With r2SCAN meta-GGA, we obtain for LiGdOSe in P4/nmm, tetragonal a mean field temperature of 12 K, a Curie Weiss temperature of -26 K, a magnon bandwidth of 0.85 meV and a fastest magnon speed of 0.19 km/s. With r2SCAN+rVV10, we obtain for NiPtTe₄ in P2/m, monoclinic a formation energy of -0.33 eV per atom. Calculations on SrCuZn₂ in R-3m, rhombohedral with r2SCAN meta-GGA yield a permittivity at 633 nm (ε1) of -8.2 and a permittivity at 633 nm (ε2) of 8.0. Calculations on Ta₃Cr₈Al in P3m1, trigonal with r2SCAN meta-GGA yield a bulk modulus of 244 GPa. Calculations on potassium cyanamide (K₂CN₂) in C2/m, monoclinic with r2SCAN meta-GGA yield a formation energy of -0.60 eV per atom. With r2SCAN meta-GGA, we obtain for ScZr₃Ni₈ in R3m, rhombohedral a plasma frequency of 2.96 eV, a rms Fermi velocity of 2.52 ×10⁵ m/s, a resistivity times mean free path of 15.2 ×10⁻¹⁶ Ω m², a lowest plasma frequency of 2.77 eV, a highest plasma frequency of 3.05 eV and a resistivity times mean free path along best axis of 14.3 ×10⁻¹⁶ Ω m². Calculations on Na₆ZrO₅ in I4mm, tetragonal with r2SCAN shifted to the HSE06 gap yield a refractive index at 589 nm (across c) of 1.74 and a refractive index at 589 nm (along c) of 1.73. Calculations on Mg2InVO6 in R3 with r2SCAN meta-GGA yield an energy above hull of 102 meV/atom, a cohesive energy of 5.26 eV/atom and a density of 4.85 g/cm³. With r2SCAN meta-GGA, we obtain for Sr₂Zn₃Ga in Cm, monoclinic a field gradient Vzz (Ga) of 2.80 ×10²¹ V/m², a field gradient's asymmetry (Ga) of 0.43, a quadrupole coupling size (Ga) of 11.6 MHz and a highest NQR line (Ga) of 5.97 MHz. With r2SCAN meta-GGA, we obtain for Ba₂NbO₃N in Cmcm, orthorhombic a hole mass (along c) of 0.25 m_e and a hole mass (along b) of 0.68 m_e. Calculations on CaBi₂O₅ in Pbca, orthorhombic with r2SCAN meta-GGA yield a nearest neighbours (Bi–O) of 2.03 Å and a nearest neighbours (Ca–O) of 2.27 Å. With r2SCAN+rVV10, we obtain for RbBiMnSe₃ in P2₁/m, monoclinic a mean Bader basin volume (Rb) of 28.3 Å³, a mean Bader basin volume (Bi) of 23.9 Å³, a mean Bader basin volume (Mn) of 14.4 Å³ and a mean Bader basin volume (Se) of 37.4 Å³. With r2SCAN meta-GGA, we obtain for Nd₂Co₃Ge₅ in Ibam, orthorhombic an electrons per atom (filled shells, Ge 4p) of 2.8 and a band centre from the Fermi level (filled shells, Ge 4p) of -3.33 eV. With r2SCAN meta-GGA, we obtain for Hf₉W₄S in P6₃/mmc, hexagonal a states at the Fermi level of 0.74 per eV per atom. Calculations on V₂IrAl in F-43m, cubic with r2SCAN + SOC yield a spin magnetisation of 0.42 T. Calculations on Zr2CoPt in Amm2 with r2SCAN meta-GGA yield a nearest neighbours (Zr–Co) of 2.64 Å and a nearest neighbours (Co–Pt) of 2.77 Å. With r2SCAN+rVV10 shifted to the HSE06 gap, we obtain for Tl₃Sm₂HoTe₆ in C2/m, monoclinic a refractive index at 589 nm (along b) of 3.55, a refractive index at 589 nm (along a) of 3.55 and a refractive index at 589 nm (perpendicular to the ab plane) of 3.59. Calculations on SrAl2Se2S2 in Cccm with HSE06 hybrid DFT yield a calculated least direct gap of 4.49 eV and a calculated band gap with spin-orbit coupling of 4.41 eV. Calculations on hafnium monosilicide (HfSi) in Cmcm, orthorhombic with r2SCAN meta-GGA yield a reflectance (450 nm) of 46 %, a reflectance (550 nm) of 47 %, a reflectance (633 nm) of 51 % and a reflectance (650 nm) of 52 %. With r2SCAN+rVV10, we obtain for C₁₅H₂₂O₃ in P1, triclinic an electron density of states mass of 3.6 m_e, an effective density of conduction states at 300 K of 1.7e+20 per cm³, a distance to the next conduction band of 0.43 eV, a hole mass of 5.1 m_e, a hole density of states mass of 4.6 m_e and an effective density of valence states at 300 K of 2.5e+20 per cm³. With r2SCAN meta-GGA, we obtain for SrMo6Se4S4 in P1 a mean Bader charge (Sr) of 1.58 e, a mean Bader charge (Mo) of 0.93 e, a mean Bader charge (Se) of -0.85 e and a mean Bader charge (S) of -0.95 e. With r2SCAN+U, we obtain for LaAg2CuF8 in P-1 a volume of 14.5 Å³ per atom. With r2SCAN meta-GGA, we obtain for Y4CPSe2 in P2/m a states at the Fermi level per eV per atom of its element (Y 4d) of 0.38, a states at the Fermi level per eV per atom of its element (C 2p) of 0.071, a states at the Fermi level per eV per atom of its element (P 3p) of 0.054 and a states at the Fermi level per eV per atom of its element (Se 4p) of 0.056. Calculations on Ba₂Pt₄AgBi₃ in P-4m2, tetragonal with r2SCAN+rVV10 yield a states at Fermi level with spin-orbit coupling of 0.46 per eV per atom. With r2SCAN meta-GGA, we obtain for Ba₂RhIr₃Sn₄ in P-4m2, tetragonal an electrons per atom (filled shells, Ba 5p) of 6.0, a band centre from the Fermi level (filled shells, Ba 5p) of -13.27 eV, an electrons per atom (filled shells, Rh 4d) of 8.6, a band centre from the Fermi level (filled shells, Rh 4d) of -2.34 eV, an electrons per atom (filled shells, Ir 5d) of 8.3 and a band centre from the Fermi level (filled shells, Ir 5d) of -2.39 eV. With r2SCAN meta-GGA, we obtain for Rb₄NaH₅ in R-3m, rhombohedral a formation energy of -0.22 eV per atom. With r2SCAN meta-GGA, we obtain for Y5Rh4Zn in P4/mmm a mean Bader basin volume (Y) of 15.1 Å³, a mean Bader basin volume (Rh) of 26.0 Å³ and a mean Bader basin volume (Zn) of 25.0 Å³. Calculations on C₁₂H₁₂CdO₆ in C222₁, orthorhombic with HSE06 hybrid DFT yield a calculated band gap of 3.30 eV. With r2SCAN+rVV10, we obtain for Bi₂HgF₁₂ in P-1, triclinic an energy above hull of 0.0 meV/atom, a cohesive energy of 3.04 eV/atom, a density of 6.46 g/cm³ and a formation energy with spin-orbit coupling of -1.871 eV/atom. Calculations on CsAcTiS4 in P21/m with r2SCAN+rVV10 yield a field gradient Vzz (Cs) of 4.56 ×10²¹ V/m², a field gradient's asymmetry (Cs) of 0.11, a quadrupole coupling size (Cs) of 0.378 MHz, a highest NQR line (Cs) of 0.081 MHz, a field gradient Vzz (Ac) of 19.3 ×10²¹ V/m² and a field gradient's asymmetry (Ac) of 0.49. Calculations on C10H5BrF6O3S in P-1 with r2SCAN+rVV10 shifted to the HSE06 gap yield an onset of direct absorption at 1 per μm of 4.03 eV, a calculated onset above band gap of 0.09 eV, an onset of direct absorption at 10 per μm of 4.19 eV, a direct absorption at 589 nm of 0.00 per μm and an efficiency of an ideal solar cell 0.5 μm thick by direct absorption of 0.0 %. With r2SCAN+rVV10, we obtain for Zn₄MnTe₅ in I-4, tetragonal a nearest neighbours (Zn–Te) of 2.64 Å and a nearest neighbours (Mn–Te) of 2.71 Å.